* CaCu2O2 (I-42d): HSE06 hybrid DFT calculated least direct gap 3.07 eV
* AgMo4O6F14 (P-1): r2SCAN meta-GGA calculated least direct gap 1.00 eV
* BaCu2TiSe4 (Pma2): HSEsol calculated least direct gap 2.15 eV, density 5.00 g/cm³, energy above competing phases -21 meV/atom
* LaCuSe2 (P21/c): HSE06 hybrid DFT calculated least direct gap 1.73 eV
* BaPa2O6 (Pnma): r2SCANh calculated least direct gap 4.39 eV, density 7.44 g/cm³, energy above competing phases 37 meV/atom
* Cs5MnO4 (P-1): r2SCAN meta-GGA calculated least direct gap 1.23 eV
* K5Te3 (I4/m): HSE06 hybrid DFT calculated least direct gap 0.93 eV
* La2SnTe3 (P21/m): HSE06 hybrid DFT calculated least direct gap 0.18 eV
* rutile (TiO2): HSE06+D3 calculated least direct gap 3.47 eV, density 4.38 g/cm³; vs experimental value: smallest direct gap = 3.2 eV (rutile), density = 4260 kg/m³ (rutile, 298 K)
* Cs2PbBrF5 (Cm): HSE06 hybrid DFT calculated least direct gap 3.97 eV
* CaCO3 (Ama2): HSE06 hybrid DFT calculated least direct gap 7.06 eV, density 2.66 g/cm³, energy above competing phases 48 meV/atom; vs experimental value: CaCO3 (vaterite): density = 2.65 g/cm³
* La3Ac3Sb2Se6 (R3): HSE06 hybrid DFT calculated least direct gap 1.15 eV
* O (C2/m): r2SCAN+D4 calculated least direct gap 2.65 eV
* Mn2SnSeS3 (Amm2): HSE06 hybrid DFT calculated least direct gap 1.61 eV, density 4.55 g/cm³
* FeRhF8 (C2/m): r2SCAN meta-GGA calculated least direct gap 0.64 eV
* RaSr2SeBr4 (I4/mcm): HSE06 hybrid DFT calculated least direct gap 3.85 eV